DFT results

When the etch step *OH + *OH → *O + H2O(g) (H2O forming from OH and a neighbouring OH; once the site has reacted with 2 HF) on bare a-InGaZnO4 (1.16 nm² cell) is calculated with r2SCAN+rVV10 (remark: one patch of a glass that a learned potential made; the saddle covers only a later part of the step), the interatomic O-H distance in the activated complex (bond made by the reaction) is 1.13 angstrom, the O-H separation at the saddle point (bond broken in the reaction) is 1.33 angstrom, the O-In separation at the saddle point (bond broken in the reaction) is 2.13 angstrom, the O-Ga separation at the saddle point (bond broken in the reaction) is 3.18 angstrom and the lower bound on the imaginary-mode wavenumber of the transition state is 96 cm^-1. We ran DD-PBE0 on O-site F in amorphous In-Ga mixed oxide ([In]:[Ga] = 3:1) (at an O site originally bonded to Ga at 1.95 Å, In at 2.14 Å, In at 2.26 Å, In at 2.45 Å, Fermi level at the conduction band minimum, against ½F2 and ½O2) (remark: a learned potential made the glass; not checked against measurements; one site in one model) and found that its E^f (q = +1) is -0.81 eV.